Computed values

rev-vdW-DF2 predicts that a two-dimensional structure of TaMoO$_4$ [Pm] (2-layer) has an average nearest-neighbor distance of 2.053 Å, a vertical distance between the top and bottom atoms of 7.349 Å and an average interlayer spacing of 4.955 Å.
PBEsol predicts that a (11-20)-oriented surface of MgZnTe$_2$ [R3m] (4.4 Å thick layer) has an ionization potential (IP) of 5.7 eV.
LDA predicts that a (1 1 0)-oriented surface of CaF2-type CoSi$_2$ (9.4 Å thick layer) (remark: doubtful: it includes the strain energy of another functional's geometry) has a surface energy σ of 2.1 J/m^2.
PBE gives Sn$_3$Si$_2$C$_4$Ge [P1] a mean atomic volume of 16 Å^3/atom.
MACE-MPA-0 (machine-learned potential) predicts that a neutral vacant oxygen site (3-fold site) in orthorhombic MgSiO$_3$ perovskite (40-atom supercell, referenced to the pure elements) has a defect formation enthalpy ΔH$_f$ of 6.6 eV.
vdW-DF-cx gives a neutral vacant nitrogen site (next to 2 Ge and 1 Si) in Ge$_3$Si$_3$N$_8$ [R3] (28-atom supercell, referenced to the pure elements) (remark: doubtful: it includes the strain energy of another functional's geometry) a defect formation enthalpy ΔH$_f$ of 3.5 eV.
PBE gives chlorine substituting for oxygen in sinoite (Si$_2$N$_2$O) (1 in every 6 substituted) an a-axis lattice constant of 9.306 Å, a unit-cell parameter b of 5.549 Å, a unit-cell parameter c of 4.892 Å, a mean distance between the dopant and its 2 nearest neighbours of 2.222 Å and a volume change per atom of 3.728 %.
PBEsol gives a (0 0 1)-oriented surface of B27 FeB (4.0 Å thick layer) an electron work function of 4.9 eV. Measurements on FeB (Pnma) find a work function of 3.6 eV.